Q: What does r2SCAN+rVV10 give for a free-standing (011) film of 8 cation layers cut from polar orthorhombic (Pca21) HfO2 (polar axis c, with 1 H2O taken up on each face and 1 × (H⁺ taken off on the positive face and H⁺ added on the negative face) per 37 Å² cell) (remark: not checked against measurements)?
A: The average Bader charge on the cations of cation plane 7, counting from the surface with positive polarization charge is 2.67 e and the average Bader charge on the cations of cation plane 8, counting from the surface with positive polarization charge is 2.63 e.

Q: What does r2SCAN+rVV10 give for a freestanding (011)-oriented ZrO$_2$ thin film 8 cation layers thick, cut from the ferroelectric orthorhombic Pca2_1 phase (polar c axis, 1 × (3 O → 2 N) per 38 Å² cell on each surface) (remark: not checked against measurements; it may have no barrier to the lower form; only metastable)?
A: The average Bader charge on the cations of cation plane 7, counting from the surface with positive polarization charge is 2.57 e and the average Bader charge on the cations of cation plane 8, counting from the surface with positive polarization charge is 2.53 e.

Q: What does r2SCAN+rVV10 give for a freestanding (001)-oriented Hf$_{0.5}$Zr$_{0.5}$O$_2$ thin film 12 cation layers thick, cut from the ferroelectric orthorhombic Pca2_1 phase (P ∥ c, alt. Hf/Zr planes, F⁻ ads. on (+) face, O swapped for F on (−) face, 1 each per 26 Å²) (remark: not checked against measurements)?
A: The average Bader charge on the cations of cation plane 7, counting from the surface with positive polarization charge is 2.67 e, the average Bader charge on the cations of cation plane 8, counting from the surface with positive polarization charge is 2.67 e, the average Bader charge on the cations of cation plane 9, counting from the surface with positive polarization charge is 2.67 e, the average Bader charge on the cations of cation plane 10, counting from the surface with positive polarization charge is 2.67 e, the average Bader charge on the cations of cation plane 11, counting from the surface with positive polarization charge is 2.67 e and the average Bader charge on the cations of cation plane 12, counting from the surface with positive polarization charge is 2.64 e.